Computed values

Calculations on the Ce_Ta defect in B-tantalum pentoxide [C2/c] (1 in 12) with MVS (remark: doubtful: the moment doesn't fit the electron count, so bands are partly filled on this k-mesh) yield a net magnetic moment of the simulation cell (spin only) of 0.892 μB and a maximum local spin moment of 0.092 μB.